Compound; Space group; Method; Site magnetic moment (max.) [μB]; Magnetic polarization J [T]; Energy of the lowest non-ferromagnetic order relative to the ferromagnetic state [meV per magnetic atom]
CuCdF4; I4/mcm, tetragonal; r2SCAN; 0.76; 0.00; -2